GGA-PBEsol gives a neutral vacancy on the Ti sublattice in strontium titanium tantalum oxide (Sr2TiTaO6) [Fm-3m] (40-atom supercell, referenced to the pure elements) a formation enthalpy of 5.2 eV.
r2SCAN meta-GGA gives a Pb-on-Sn substitution (site 3 of 4) in intermetallic MgLa2Sn9 [P4/mmm] (1 out of 18) a density of states N(E) averaged over approximately EF ± 0.4 eV of 0.470 states/eV per atom.
HSEsol predicts that a sheet of S3SeTaW [Cm] (2-layer-thick film) has a density of states N(E) averaged over approximately EF ± 0.2 eV of 0.318 states/eV per atom.
DFT-LDA gives a (100)-oriented surface of cobalt titanium germanide (CoTi2Ge2) [P4/mbm] (12.1 Å thick layer) (remark: doubtful: it includes the strain energy of another functional's geometry) an E_surf of 2.2 J/m^2.
AM05 gives a W-on-Zr substitution in intermetallic ZrPt6Sn [P4/mmm] (1 out of 4) (remark: doubtful: it includes the strain energy of another functional's geometry) a substitution energy of 3.9 eV.
r²SCAN+rVV10 predicts that CN4Ti5 [I4/mmm] has a cell volume per atom of 10 Å³/atom.
GGA-PBEsol predicts that Cd2GeSiP4 [I-4] has an enthalpy of formation of -0.1 eV/atom.
r2SCAN meta-GGA predicts that the (110) surface of Rh5Zn4Si [P4/mmm] (6.2 Å film) has a density of states N(E) averaged over approximately EF ± 0.2 eV of 0.694 states/eV per atom.
r²SCAN+rVV10+SOC gives an intermetallic Ag2CuIn4(001) slab [C2/m] (5.4 Å thick layer) (remark: doubtful: it includes the strain energy of another functional's geometry) an E_surf of 0.8 J/m^2.
Experimentally, bulk HgS (α, P3121) has a band gap of 2.03 eV (direct). HSEsol predicts that a (100)-oriented surface of mercury sulfide (HgS) [Pmn2_1] (9.6 Å thick layer) has a computed Eg of 1.1 eV.
r2SCAN meta-GGA gives a neutral vacancy on the Mn sublattice (site 2 of 2) in lanthanum manganese selenide (LaMn4Se8) [R-3m] (26-atom supercell, referenced to the pure elements) (remark: doubtful) a formation enthalpy of 3.9 eV.
HLE17 gives an intermetallic ScNiCu(110) slab [I4mm] (11.3 Å thick layer) a workfunction of 3.7 eV.
AM05 predicts that Ca6O5F [C2/m] has a density of states N(E) averaged over approximately EF ± 0.4 eV of 0.183 states/eV per atom.
MACE-MPA-0 (machine-learned potential) gives intermetallic Co4Pd2Ni [R3m] a C44 of 69.63 GPa, a VRH Poisson's ratio of 0.309, a vL (polycrystal) of 5.526 km s⁻¹, a polycrystalline transverse sound velocity of 2.903 km s⁻¹ and a Debye temperature derived from elastic moduli of 417.5 K.
HSE06 hybrid DFT predicts that a Hg-on-Cd substitution (site 3 of 4) in cadmium zinc sulfide (Cd7ZnS8) [Imm2] (1 out of 14) has a computed max. energy gap near EF of 1.063 eV and a computed occupied-unoccupied gap of 1.063 eV.
r2SCAN meta-GGA gives an intermetallic Ir2Rh(101) slab [I4/mmm] (10.5 Å thick layer) an E_surf of 2.8 J/m^2.
rVV10 predicts that an Au-on-Mo substitution in MoO3-II [P2_1/m] (1 out of 8) (remark: doubtful: the cell isn't fully relaxed) has a total spin magnetic moment of the cell of 1 μB and a largest local spin magnetic moment μ_spin of 0.782 μB.
GAM gives an intermetallic Sr2Pt2In(010) slab [C2/c] (5.9 Å thick layer) (remark: doubtful: it includes the strain energy of another functional's geometry) an E_surf of 0.7 J/m^2.
GGA-PBEsol predicts that mercury barium copper oxide (HgBa2CuO4) [P4/mmm] has a density of states N(E) averaged over approximately EF ± 0.4 eV of 0.101 states/eV per atom.
GGA-PBEsol gives a neutral vacancy on the O sublattice (site 8 of 8) in niobium vanadium oxide (NbV3O8) [Pm] (24-atom supercell, referenced to the pure elements) a formation enthalpy of 4.9 eV.
GGA-PBEsol predicts that AgAu5 [P-1] (remark: doubtful: the k-mesh, or the interpolation on it, may be too coarse) has a lattice parameter along the a axis of 2.902 Å, a b-axis length of 5.733 Å and a lattice parameter c of 6.440 Å.
N12 gives a (010)-oriented surface of lead cadmium zinc selenide (PbCd2ZnSe4) [Cm] (10.6 Å thick layer) (remark: doubtful: it includes the strain energy of another functional's geometry) an E_surf of 0.1 J/m^2.
r²SCAN+SOC gives a neutral Y vacancy in Y2ZnAl [P4/mmm] (32-atom cell) a density of states N(E) averaged over approximately EF ± 0.4 eV of 0.630 states/eV per atom.
r2SCAN meta-GGA predicts that a neutral Al antisite on the In site (site 1 of 3) in indium gallium aluminum arsenide (In3Ga3Al2As8) [R3m] (periodic cell with 64 atoms) has a mean outward displacement of first-shell atoms from the defect site of -0.133 Å and a largest atomic shift in the host crystal of 0.158 Å.